Within DFT (r2SCAN), tetragonal Ti₄HfN₅ (space group I4/m) is found to have a density of 7.32 g/cm³, an energy above competing phases of 24 meV/atom, a cohesive energy of 6.82 eV/atom and a states at Fermi level of 0.43 per eV per atom.
Within r2SCANh, triclinic HfMn₇Na₃₂O₃₂ (space group P1) is found to have a density of 3.12 g/cm³ and an energy above competing phases of 25 meV/atom.
Within DFT (r2SCAN), SrCa11(O2)6F12 (space group P1) is found to have a density of 3.30 g/cm³, an energy above competing phases of 13 meV/atom and a cohesive energy of 5.12 eV/atom.
Within r2SCAN+rVV10, ScTe3 (space group Cmcm) is found to have a density of 6.34 g/cm³, a cohesive energy of 3.74 eV/atom and a states at Fermi level of 0.234 per eV per atom.